First-principles data

According to r²SCAN, Fe₂RuAl₃ (space group P4/mmm, no. 123) has a ΔHf of -0.39 eV per atom.

According to r²SCAN, Li₂SrCr₂Se₅ (space group P1, no. 1) has a ΔHf of -1.34 eV per atom.

According to r²SCAN, SrW5Si3 (space group Pmma) has a ΔHf of -0.14 eV per atom.

According to r²SCAN, Y2MoO5 (space group P-1) has a ΔHf of -3.26 eV per atom.

According to r2SCAN+rVV10, MnNb7S4 (space group P4mm) has a ΔHf of -0.72 eV per atom.

At the r²SCAN level, ordered Ge₀.₇₅Si₀.₂₅ (space group Pmna, no. 53) shows a ΔHf of 0.01 eV per atom.

According to r2SCANh, GaTi2TaO8 (space group P2/m) has a ΔHf of -3.02 eV per atom.

According to r²SCAN, Sc2RuAl (space group Fm-3m) has a ΔHf of -0.56 eV per atom.

At the r2SCAN+rVV10 level, Bi₂TaO₅ (space group Immm, no. 71) shows a ΔHf of -1.84 eV per atom.

According to r²SCAN, Ta₂Ir₅Si (space group P4̄m2, no. 115) has a ΔHf of -0.69 eV per atom.

At the r²SCAN level, Co₂RuBe₃ (space group C2/m, no. 12) shows a ΔHf of -0.17 eV per atom.

According to r²SCAN, LaPt₄Tl (space group P6₃mc, no. 186) has a ΔHf of -0.75 eV per atom.